First-principles data

Calculations on Ga<sub>8</sub>Mg<sub>3</sub> in No. 71 with r2SCAN yield a mean Bader charge (Mg) of 1.52 e and a mean Bader charge (Ga) of -0.57 e.